At the DFT (r2SCAN) level, Ag substituting for Sn in ilmenite-type ZnSnO3 in R-3 (1 in 8) shows a total spin moment per cell of 1 Bohr magnetons and a maximum site-projected spin moment of 0.375 Bohr magnetons. According to hybrid DFT (HSE06), Ti-site Mn in orthorhombic LaTiO<sub>3</sub> (1 out of 8) has a total spin moment per cell of 3 Bohr magnetons and a maximum site-projected spin moment of 4.315 Bohr magnetons. According to vdW-DF, Sn-site Ga (site 1 of 2) in Sn<sub>2</sub>PtS<sub>3</sub>Se<sub>3</sub> in P3m1 (Ga doping level: 25%) (remark: doubtful) has a total spin moment per cell of 0.166 Bohr magnetons and a maximum site-projected spin moment of 0.126 Bohr magnetons. At the DFT-PBEsol level, a neutral H interstitial in Al<sub>3</sub>PAs<sub>2</sub> in I-4m2 (supercell of 30 atoms) (remark: doubtful) shows a total spin moment per cell of 0.407 Bohr magnetons and a maximum site-projected spin moment of 0.040 Bohr magnetons. According to DFT (r2SCAN), Bi-site Cd in Bi<sub>2</sub>Ge<sub>3</sub>O<sub>9</sub> in P6<sub>3</sub>/m (1 out of 4) has a total spin moment per cell of 1 Bohr magnetons and a maximum site-projected spin moment of 0.159 Bohr magnetons. At the DFT (r2SCAN) level, Se-site As in Ag<sub>3</sub>TeSe<sub>3</sub>Br in R3m (1 out of 12) shows a total spin moment per cell of 1 Bohr magnetons and a maximum site-projected spin moment of 0.338 Bohr magnetons. At the PBEsol+D3(BJ) level, a Ba atom occupying a Na lattice site (Ba_Na) in NaBiF6 in R-3 (1 in 4) (remark: doubtful) shows a total spin moment per cell of 0.001 Bohr magnetons and a maximum site-projected spin moment of 0.000 Bohr magnetons. According to DFT-PBEsol, W substituting for Y (site 2 of 2) in YInO3 in P63cm (1 in 6) (remark: doubtful) has a total spin moment per cell of 1.688 Bohr magnetons and a maximum site-projected spin moment of 0.963 Bohr magnetons. According to DFT (LDA), Sn substituting for Ca in CaMnF6 in R-3 (1 in 4) has a total spin moment per cell of 14 Bohr magnetons and a maximum site-projected spin moment of 3.242 Bohr magnetons. At the DFT (LDA) level, Ge-site As in HfGeO<sub>4</sub> in I4<sub>1</sub>/a (As doping level: 25%) shows a total spin moment per cell of 1 Bohr magnetons and a maximum site-projected spin moment of 0.285 Bohr magnetons. According to r²SCAN+rVV10, Ba-site Cs (6-fold site) in barium molybdenum oxide (Ba<sub>3</sub>MoO<sub>6</sub>) in P2<sub>1</sub>/c (1 out of 12) has a total spin moment per cell of 1 Bohr magnetons and a maximum site-projected spin moment of 0.386 Bohr magnetons. According to DFT (LDA), Se-site As (next to 6 Sn) in strontium tin selenide (SrSn<sub>2</sub>Se<sub>3</sub>) in P-3m1 (1 out of 12) (remark: doubtful) has a total spin moment per cell of 0.019 Bohr magnetons and a maximum site-projected spin moment of 0.002 Bohr magnetons. At the DFT (r2SCAN) level, a neutral As-on-Be antisite in SrBeAsH in P4/nmm (32-atom cell) (remark: doubtful) shows a total spin moment per cell of 0.258 Bohr magnetons and a maximum site-projected spin moment of 0.053 Bohr magnetons. At the DFT (r2SCAN) level, the neutral O self-interstitial in orthorhombic Ga2 Mn1 O8 W1 in Cmmm (24-atom supercell) shows a total spin moment per cell of 6 Bohr magnetons and a maximum site-projected spin moment of 2.594 Bohr magnetons. According to DFT-PBEsol, Ti substituting for Sc in a sheet of ScOBr (1 in 8) has a total spin moment per cell of 1 Bohr magnetons and a maximum site-projected spin moment of 0.686 Bohr magnetons. According to DFT (LDA), In-site Zn (site 1 of 2) in indium lead bromide (In<sub>2</sub>PbBr<sub>6</sub>) in R3 (1 out of 8) has a total spin moment per cell of 1 Bohr magnetons and a maximum site-projected spin moment of 0.127 Bohr magnetons. According to DFT-PBEsol, a neutral O vacancy in TiMn2O6 in P-31m (27-atom cell) (remark: not the ground state; doubtful: the moment doesn't fit the electron count, so bands are partly filled on this k-mesh) has a total spin moment per cell of 19.82 Bohr magnetons and a maximum site-projected spin moment of 3.005 Bohr magnetons. At the DFT-PBEsol level, a neutral vacancy on the As sublattice (4-fold site) in sodium beryllium arsenide (NaBe<sub>4</sub>As<sub>3</sub>) in R-3m (supercell of 32 atoms) shows a total spin moment per cell of 0.998 Bohr magnetons and a maximum site-projected spin moment of 0.148 Bohr magnetons. At the DFT (r2SCAN) level, a neutral vacancy on the Y sublattice in YSeF in P4/nmm (supercell of 24 atoms) (remark: doubtful: the moment doesn't fit the electron count, so bands are partly filled on this k-mesh) shows a total spin moment per cell of 0.778 Bohr magnetons and a maximum site-projected spin moment of 0.373 Bohr magnetons. According to r²SCAN+rVV10, P-site Si in chalcopyrite ZnGeP<sub>2</sub> in I-42d (1 out of 16) (remark: doubtful) has a total spin moment per cell of 0.226 Bohr magnetons and a maximum site-projected spin moment of 0.056 Bohr magnetons. At the DFT (r2SCAN) level, a neutral vacancy on the N sublattice (site 4 of 6) in scandium aluminum nitride (ScAl<sub>2</sub>N<sub>3</sub>) in P3m1 (supercell of 48 atoms) (remark: doubtful: the moment doesn't fit the electron count, so bands are partly filled on this k-mesh) shows a total spin moment per cell of 0.628 Bohr magnetons and a maximum site-projected spin moment of 0.127 Bohr magnetons. According to DFT-PBEsol, a neutral P interstitial in BaMnPF in P4/nmm (supercell of 32 atoms) (remark: doubtful) has a total spin moment per cell of 10.45 Bohr magnetons. According to rMS-RPBEl, a neutral Cs vacancy in Cs2NaInH6 in Fm-3m (40-atom cell) (remark: doubtful) has a total spin moment per cell of 0.241 Bohr magnetons and a maximum site-projected spin moment of 0.005 Bohr magnetons. At the DFT-PBEsol level, Fe substituting for Sc in YScO3 in Pnma (25% Fe) (remark: doubtful: two programs disagree under PBEsol) shows a total spin moment per cell of 5 Bohr magnetons and a maximum site-projected spin moment of 3.882 Bohr magnetons. At the DFT (LDA) level, a neutral vacancy on the Ni sublattice in scandium nickel aluminum oxide (ScNiAlO<sub>4</sub>) in Imma (supercell of 28 atoms) (remark: not the ground state) shows a total spin moment per cell of 4.001 Bohr magnetons and a maximum site-projected spin moment of 1.405 Bohr magnetons. At the DFT-PBEsol level, Zr substituting for Cu in stannite Cu2CdSiTe4 in I-42m (1 in 8) (remark: doubtful) shows a total spin moment per cell of 0.407 Bohr magnetons and a maximum site-projected spin moment of 0.179 Bohr magnetons. At the DFT (r2SCAN) level, In-site Cd (4-fold site) in a sheet of zinc indium sulfide (ZnIn<sub>2</sub>S<sub>4</sub>) (1 out of 8) (remark: doubtful: the moment doesn't fit the electron count, so bands are partly filled on this k-mesh) shows a total spin moment per cell of 0.556 Bohr magnetons and a maximum site-projected spin moment of 0.092 Bohr magnetons. At the TM level, a neutral vacancy on the Pu sublattice in C15 PuAl<sub>2</sub> (supercell of 24 atoms) (remark: doubtful: the cell isn't fully relaxed) shows a total spin moment per cell of 5.626 Bohr magnetons and a maximum site-projected spin moment of 5.097 Bohr magnetons. According to mBEEF, Zn-site Ga in beta-ZnC<sub>2</sub>O<sub>4</sub> (1 out of 6) has a total spin moment per cell of 1 Bohr magnetons and a maximum site-projected spin moment of 0.090 Bohr magnetons. At the DFT (r2SCAN) level, Er substituting for Ca in scheelite-type CaMoO4 in I41/a (1 in 4) shows a total spin moment per cell of 2 Bohr magnetons and a maximum site-projected spin moment of 2.754 Bohr magnetons. At the DFT (r2SCAN) level, Cu-site Rh in delafossite YCuO<sub>2</sub> in R-3m (1 out of 7) shows a total spin moment per cell of 2 Bohr magnetons and a maximum site-projected spin moment of 1.381 Bohr magnetons. At the DFT (r2SCAN) level, Ni substituting for Cr (site 2 of 2) in MnCr2SnO6 in R3 (1 in 8) shows a total spin moment per cell of 4 Bohr magnetons and a maximum site-projected spin moment of 4.254 Bohr magnetons.